Calculated properties

Compound, Space group, Functional, Remark, Alloy formation enthalpy from the Fm3̄m parent compounds CdF₂ and BaF₂ [meV atom⁻¹]
BaCdF4, P4/mmm, DFT (LDA), doubtful: the cell and its end members may not have kept one structure, 78.74